compound, space group, case, method, remark, result, lab value
delafossite CoCuO2, -, (01-12) surface plane, "PET-MAD, on structures that it relaxed and DFT didn't", "on (01−12), with the saddle 0.62 eV below the gas", "E_a(H2O(g) dissociative adsorption, MLIP//MLIP) 0.00 eV", -
Bi2HgTe4, R-3m, -, vdW-DF3-opt2, -, density 8.21 g/cm³; Fermi-level density of states 0.049 per eV per atom, -
Br2NbSe2, C2/m, -, r²SCAN+rVV10, -, density 5.30 g/cm³; formation energy ΔE_cp relative to the most competing phases -18 meV atom⁻¹; cohesive energy of the solid 3.93 eV/atom, -
Cs3H4MgO4P3, P-1, -, an optimally tuned hybrid (PBE-based), -, optimally tuned α_SR 45.9 %; ⟨r²⟩ − ⟨r⟩² of the Wannier function used for tuning 3.08 Å², -
BaSi, Pnma, -, r2SCAN, -, density 4.39 g/cm³; formation energy ΔE_cp relative to the most competing phases 11 meV atom⁻¹; cohesive energy of the solid 3.87 eV/atom; Fermi-level density of states 0.18 per eV per atom, BaSi (Cmcm): density 4.433 g/cm³ (X-ray)
elpasolite Cl6Cs2ErNa, -, -, HSE06, 4f levels left out, calculated E_g^dir 6.71 eV, -
NaNdO6Ti2, P2_1/m, -, r2SCAN, -, density 5.25 g/cm³, -
GaLiO4Zn2, Pmn2_1, -, r2SCAN, -, calculated E_g^dir 2.47 eV, -